r²SCAN on HSE06 geometries predicts that an oxygen–aluminum divacancy (V_{O}–V_{Al}) in θ-Al2O3 [C2/m] (charge -2, spin 1/2, on the Al site with 4 O at a mean 1.77 Å and the O site with 3 Al at a mean 1.83 Å, about Cs symmetry, nucleus: Al with 5 O at 1.85 to 1.99 Å, with the most spin, mean of 2 alike) has a quadrupole coupling eQVzz/h of ²⁷Al of 5.29 MHz and a net spin on the atom (in its Voronoi cell) of 0.302 electrons.

PBEsol on HSE06 geometries gives a magnesium-for-aluminum substitution (Mg_{Al}) in AlN (charge 0, spin 1/2, about C3v symmetry, nucleus: Al with 4 N at 1.84 to 1.91 Å, 3.78 Å from the atom with the most spin, mean of 6 alike) (remark: the sign means little, as η is near 1) a quadrupole coupling eQVzz/h of ²⁷Al of -3.60 MHz.